First-principles data

At the r2SCAN+rVV10 with HSE06 band edges level, cubic GaAs (111)B contacted by cubic VH₂ (111) (remark: this method failed a lab check: a barrier's change between two metals on one substrate) shows an electron injection barrier of 1.10 eV and a hole injection barrier of 0.207 eV.
As measured, Au on Ge has a Schottky barrier for electrons of 0.59 eV (300 K, n-type; average where reported values spread) and a Schottky barrier for holes of 0.07 eV (p-type). At the r2SCAN with HSE06 band edges level, Au on Ge (110) shows an electron injection barrier of 0.599 eV and a hole injection barrier of 0.0537 eV.
At the r2SCAN+rVV10 with HSE06 band edges level, Fm-3m TbAs(100) on Immm Na2PtO2(001), fit 2 (remark: this method failed a lab check: a barrier's change between two metals on one substrate; 4f levels left out) shows an electron injection barrier of 1.61 eV and a hole injection barrier of 1.57 eV.
According to r2SCAN+rVV10 with HSE06 band edges, Fm-3m Au(111) on I-42d AgGaTe2(101) (remark: this method failed a lab check: a barrier's change between two metals on one substrate) has an electron injection barrier of 0.583 eV and a hole injection barrier of 0.476 eV.
At the r2SCAN with HSE06 band edges level, ZrSi2 on SiGe(110) shows an electron injection barrier of 0.653 eV and a hole injection barrier of 0.382 eV.
According to r2SCAN+rVV10 with HSE06 band edges, tetragonal CaHCl (001) contacted by pyrochlore Bi₂Ru₂O₇ (100) (remark: this method failed a lab check: a barrier's change between two metals on one substrate) has an electron injection barrier of 2.38 eV and a hole injection barrier of 2.54 eV.
At the r2SCAN+rVV10 with HSE06 band edges level, Sb(0001) on Al-ended LiAlO2(101) (γ-LiAlO2 structure) shows an electron injection barrier of 3.00 eV.
According to r2SCAN+rVV10 with HSE06 band edges, a film of Cu (001) on Li₃PO₄ (110) has an electron injection barrier of 4.26 eV.
At the r2SCAN+rVV10 with HSE06 band edges level, a film of Pt (111) on YPO₄ (100) shows an electron injection barrier of 4.45 eV.
At the r2SCAN+rVV10 with HSE06 band edges level, a film of Ir (111) on YVO₄ (100) shows an electron injection barrier of 0.863 eV.
At the r2SCAN+rVV10 with HSE06 band edges level, P4/mmm MnPt(101) on P42/m La2Pd2O5(110) (remark: this method failed a lab check: a barrier's change between two metals on one substrate) shows an electron injection barrier of 0.686 eV and a hole injection barrier of 2.17 eV.
At the r2SCAN+rVV10 with HSE06 band edges level, cubic LaN (100) contacted by face-centered cubic Rh (100) (remark: this method failed a lab check: a barrier's change between two metals on one substrate) shows an electron injection barrier of -0.142 eV and a hole injection barrier of 0.784 eV.